Computed values

3-atom In cluster on θ-TaN(0001) terminated by one monolayer of NH in the next N positions, energetically preferred 3D or upright adsorption geometry
functional: GGA-PBEsol
remark: an idealized termination
shortest In-In bond length in the cluster: 3.05 Å
d$_{min}$ to surface N: 2.24 Å
Σq_Bader over the cluster atoms: 1.46 e
Σm_Hirshfeld over the cluster atoms (spin only): 0.2 μ_B
cluster/support interaction energy with the isolated cluster kept at its adsorbed geometry (positive for attraction): 2.01 eV

In_5 cluster adsorbed on Pt(111), lowest-energy flat-lying configuration
functional: r²SCAN+rVV10
remark: the program warned about an electronic state
shortest In-In bond length in the cluster: 3.25 Å
d$_{min}$ to surface Pt: 2.66 Å
Σq_Bader over the cluster atoms: 2.65 e
Σm_Hirshfeld over the cluster atoms (spin only): 0.0 μ_B
cluster/support interaction energy with the isolated cluster kept at its adsorbed geometry (positive for attraction): 15.16 eV